r²SCAN+rVV10 run on PtSi₂O₄ (space group P2₁/c) finished: calculated direct band gap = 1.113 eV
r2SCAN meta-GGA run on Ta₂MnOs (space group P4/mmm) finished: volume per atom = 15 Å^3/atom